* a single Y adatom on θ-TaN(0001), with a full layer of NH in the places of the next N: rev-vdW-DF2 (remark: an idealized termination) distance to the nearest H atom (at the easiest hop's saddle) 2.07 Å, height above the clean surface's outermost atom (at the easiest hop's saddle) 0.44 Å, Bader charge (at the easiest hop's saddle) 1.68 e, magnitude of its Hirshfeld spin moment (at the easiest hop's saddle) 0.00 μB